Computed values

crystal; method; CBM of the second layer relative to the first layer [eV]; VBM of the first layer relative to the second layer [eV]; calculated energy gap of the first layer [eV]; calculated energy gap of the second layer [eV]
Ge/Si1−xGex (x = 0.6875) heterojunction, strained to Ge (001); HSE06 + SOC; -0.151; 0.189; 0.716; 0.753
In0.4375Ga0.5625As0.5625P0.4375/AlxGa1−xAs (x = 0.375) heterojunction, strained to GaAs (001); HSE06 + SOC; 0.412; 0.119; 1.28; 1.81